Computed values

| Crystal | Method | Remark | Adsorption energy of the last O atoms added [eV] | Mean adsorption energy of oxygen [eV] |
|---|---|---|---|---|
| O* on Pt_ML/Ir(111) after O₂ exposure (300 L, T = 250 K) | PET-MAD (a learned potential) | - | -1.02 | -1.34 |
| oxygen on Ru(0001), after 30 L of O2 at 450 K | r2SCAN (VASP) | - | -2.40 | -2.74 |
| O* on Pt_ML/Ru(0001) after O₂ exposure (1 L, T = 450 K) | PET-MAD (a learned potential) | - | -1.47 | -1.47 |
| chemisorbed oxygen on W(110) dosed at 350 K with 1 L of O₂ | r2SCAN (VASP) | - | -4.31 | -4.25 |
| chemisorbed oxygen on Mo(110) dosed at 450 K with 1 L of O₂ | the mean of r2SCAN and BEEF-vdW | - | -4.27 | -4.19 |
| O* on Pd_ML/Au(111) after O₂ exposure (1000 L, T = 480 K) | the mean of r2SCAN and BEEF-vdW | - | -1.25 | -1.28 |
| chemisorbed oxygen on Co(0001) dosed at 350 K with 3 L of O₂ | the mean of r2SCAN and BEEF-vdW | a bulk oxide is more stable | -2.20 | -2.55 |
| chemisorbed oxygen on Rh(111) dosed at 300 K with 100 L of O₂ | the mean of r2SCAN and BEEF-vdW | - | -1.39 | -1.72 |